IrAl (Pm-3m), vacancy-assisted Zn migration, Ir-site substitutional–vacancy pair, vacancy also on the Ir site
functional: PBEsol on r2SCAN geometries
remark: not checked against measurements
impurity–vacancy binding energy (positive if attractive): 0.01 eV

ZnTe (F-43m), N on Te's site, in its lowest form at each charge
functional: DD-r2SCAN
remark: not checked against measurements
triply degenerate eigenvalue of the elastic dipole tensor (q = -1, E_F = E_v, > 0 for dilatation of the crystal): -15.4 eV

anatase titania, Cu at the Ti position (Cu_Ti), overall spin moment 5 μB when the defect charge is +2, 4 μB when it is +1
functional: DD-r2SCAN
remark: the same atoms are lower as another defect; from an extrapolated curve; such barriers missed their lab check, and real ones can be far lower
classical electron capture barrier at charge +2 from the configuration coordinate diagram: 1.39 eV
Marcus electron-capture barrier, q = +2: 0.93 eV

gaseous TiI, name: titanium monoiodide
functional: binary-encounter-Bethe (BEB) theory on G0W0 levels//ωB97X-D3(BJ)
remark: not checked against measurements
total cross section for ionization by electron impact at 8 eV: 0.175 Å²
total cross section for ionization by electron impact at 10 eV: 1.04 Å²
total cross section for ionization by electron impact at 12 eV: 2.71 Å²
total cross section for ionization by electron impact at 15 eV: 4.84 Å²
total cross section for ionization by electron impact at 20 eV: 7.25 Å²
total cross section for ionization by electron impact at 30 eV: 9.82 Å²

hydrogen-occupied oxygen vacancy (one H) in a-In-Sn-Zn-O, metal atomic ratio In:Sn:Zn = 1:1:1, charge: 0, H–In bonds: 1.83 Å and 2.05 Å, nearest O to H: 2.67 Å
functional: DFT (r2SCAN)
remark: a learned potential made the glass
Bader atomic charge of H: -0.42 e

IrO(chd)* → Ir(chd)* + O* over the Ir(100) slab, chd: 1,3-cyclohexadiene
functional: rev-vdW-DF2
remark: this method puts whole depositions too far uphill
reaction energy E_rxn, non-interacting separate adsorbates: -0.18 eV

single Os adatom on the Pd(100) surface
functional: DFT (PBEsol)
remark: the adatom is metastable, as it's lower once it enters or rearranges the surface
shortest distance to an Pd atom at the most stable adsorption site: 2.44 Å
adsorption height at the most stable site, measured from the clean surface's topmost atom: 1.38 Å
Bader charge in the most favourable adsorption site: 0.25 e
adatom local spin magnetic moment, magnitude, by Hirshfeld analysis at the energetically most favourable site: 2.26 μB

aqueous-phase reaction [Pb(C3H4N2)(H2O)4]²⁺ + C3H4N2 → [Pb(C3H4N2)2(H2O)4]²⁺, ligand, in any protonation state: pyrazole
functional: ωB97M-V/C-PCM//B3LYP-D4 with no outer waters
remark: the same calculation in ωB97M-V/SMD missed its lab check
log K for binding at 25 °C: 2.7

titanium aluminide (TiAl) (P4/mmm), freestanding [100]-oriented nanowire, 0.56 nm in diameter,, Al3Ti3 repeat unit of 6 atoms, indices of the 4-atom cell
functional: DFT (r2SCAN)
remark: magnetic here, unlike the bulk, perhaps spuriously; functionals differ widely on its moments; another spin state competes
DOS at E_F: 0.177 states/(eV atom)

initially clean Cu(110) surface with H at a coverage of 1.4 × 10¹⁴ cm⁻², recoil ejection of CuH from the surface, 4.787 eV outward recoil normal to the surface applied to all of CuH including shared ligands, one trajectory, 7 Cu-Cu and 2 H-Cu bonds to the surface, Cu 0.51 Å below the highest atom, A = 0.72 nm², T = 0 K
functional: r2SCAN molecular dynamics
restoring force on CuH at 13.99 fs: 1.47 eV/Å
restoring force on CuH at 29.39 fs: 1.65 eV/Å
restoring force on CuH at 44.79 fs: 1.71 eV/Å
restoring force on CuH at 64.16 fs: 1.47 eV/Å
restoring force on CuH at 88.36 fs: 1.01 eV/Å
restoring force on CuH at 115.86 fs: 0.73 eV/Å

ordered Hf0.5Zr0.5O2 (Pc), Ta at the Hf position next to C at the O position (Ta_Hf–C_O), chemically ordered alloy, most stable configuration at every charge state
functional: hybrid DFT (HSE06)
remark: not checked against measurements
relaxation volume in charge state -1 with the Fermi level at the valence band maximum: 2.9 Å³
relaxation volume ΔV_rel of the -1 charge state, Fermi energy at the conduction band edge: 1.1 Å³
sensitivity of the defect formation energy to biaxial tensile strain in the (001) plane, charge state -1, electron chemical potential at the VBM: -30 meV/%
first derivative of the defect formation energy with respect to tensile strain, [100] uniaxial stress, q = -1, Fermi level pinned at the top of the valence band: 7 meV/%

gas-phase abstraction Si(CH3)3(N(CH3)2) + NH2 → Si(CH2)(CH3)2(N(CH3)2) + NH3
functional: PBE0-D3(BJ)//ωB97X-D3(BJ)
enthalpy change of the reaction at 298 K: -24.8 kJ mol⁻¹